Calculated properties

Formula	Case	Functional	Remark	Result
amorphous HfO2 with 6.7 OH per nm²	reaction O-H* + Hf(NMe2)4 → O-Hf(NMe2)3* + HNMe2 (Hf(NMe2)4 = tetrakis(dimethylamido)hafnium) at a full inhibitor layer of (diethylamino)trimethylsilane (bound by SiMe3(NEt2) + H* → SiC3H9* + C4H11N; 2.5 per nm²), less one molecule per cell,, 1.19 nm² cell	ωB97M-V//r²SCAN+rVV10	not checked against measurements; includes a rearrangement of the surface; one patch of a glass that a learned potential made	reaction energy (from the separated reactants to the separated products) -1.67 eV
the reaction HCN* → CH* + N* on Ru(0001) precovered with 7.9 F per nm²	1.02 nm² cell	optB88-vdW//rev-vdW-DF2	not checked against measurements	reaction energy (each species adsorbed separately) -1.24 eV
Al(CH$_3$)_ads + H_ads → Al_ads + CH$_4$_ads on aluminum-terminated Al$_3$Ti(110)	-	RPBE//rev-vdW-DF2	this method puts whole depositions too far uphill	reaction energy (each species adsorbed separately) -0.19 eV
loss of one Cl atom from adsorbed SiCl$_3$ to the Mo(111) surface, leaving SiCl$_2$* and Cl*	-	r²SCAN+rVV10//rev-vdW-DF2	not checked against measurements	reaction energy (each species adsorbed separately) -0.73 eV
amorphous SiO$_2$ surface with 1.4 free OH/nm²	etch step (*O)3Si(OH) + HF(g) → (*O)2SiF(OH) + *OH (HF breaking the Si-O back bond), reacting Si initially has O nearest neighbors at 1.62, 1.64, 1.64 and 1.66 Å and loses its bond to the one at 1.64 Å, 1.45 nm² cell	HSE06-D3(BJ)//r²SCAN+rVV10 with a ωB97M-V cluster correction	not checked against measurements; one patch of a glass that a learned potential made; one site of one small amorphous model; the surface is metastable, as it has a lower form	reaction energy (from the separated reactants to the product) -0.04 eV
reaction Rh(chd)* + O* → Rh* + cyclo[CH(O)CHCH2CH2CHCH]* on Rh(211)	chd: 1,3-cyclohexadiene	r²SCAN+rVV10//rev-vdW-DF2	this method puts whole depositions too far uphill; the slab's lower magnetic state isn't used	reaction energy (each species adsorbed separately) 1.36 eV
Cu (111), bare	reaction MoO2Cl2 → MoO2Cl* + Cl* at a full inhibitor layer of acetylacetone (enol) (bound by Hacac → C5H7O2* + ½ H2; 2.7 per nm²), in-plane cell area 1.48 nm²	optB88-vdW//r²SCAN+rVV10	not checked against measurements; the inhibitors move aside, over an unknown barrier	reaction energy (from the separated reactants to the adsorbed products) -1.48 eV
loss of one O atom from adsorbed WO$_2$I$_2$ to the W(110) surface, leaving WOI$_2$* and O*	-	RPBE//rev-vdW-DF2	this method puts whole depositions too far uphill	reaction energy (each species adsorbed separately) -0.30 eV
Si(100)-(2×1), with one F on each dimer atom	etch step (*Ge)SiF3 + F(g) → *Ge• + SiF4(g) (F• breaking the last Si-Ge back bond, from the Si side; once the site has reacted with 2 F2; Ge in place of three of the site's Si neighbours), 1.18 nm² cell	RPBE//r²SCAN+rVV10	not checked against measurements	reaction energy (from the separated reactants to the separated products) -5.19 eV; reaction energy (from the separated reactants to the adsorbed products, before desorption) -4.91 eV; desorption energy of the gaseous product -0.27 eV
native cobalt oxide, modelled as wurtzite CoO(0001) with 5.7 bridging OH/nm²	reaction [C5H7O2]* + HfCl4 → Cl* + [C5H7O2]HfCl3* at a full inhibitor layer of acetylacetone (enol) (bound by Hacac + OH* → C5H7O2* + H2O; 2.8 per nm²), in-plane cell area 1.40 nm²	HSE06-D3(BJ)//r²SCAN+rVV10	not checked against measurements; other bonds change too	reaction energy (from the separated reactants to the adsorbed products) -2.82 eV
the reaction Ir(EtCp)(cod)* + O* → Ir(cod)* + cyclo[C(CH2CH3)(O)CHCHCHCH]* on Ir(111)	cod: 1,5-cyclooctadiene	RPBE//rev-vdW-DF2	this method puts whole depositions too far uphill	reaction energy (each species adsorbed separately) -1.53 eV
amorphous Al2O3	reaction Al-O + H2 → Al-H + H-O of one molecule with one Al-O bond, at one 1.83 Å bond picked for a low transition state and for a low product, with the attacked Al bonded to 5 O, and the leaving O to 3 Al at angles of 118° and 148° to the bond	PBE0-D3(BJ) on r²SCAN+rVV10 geometries	the same calculation in r2SCAN+rVV10 missed its lab check on reaction energies; a learned potential made the glass; other bonds change too; the search is unsure in glasses with a metal; includes a lasting rearrangement of the glass	reaction energy (from the free gas and the empty glass, negative if favourable) 0.26 eV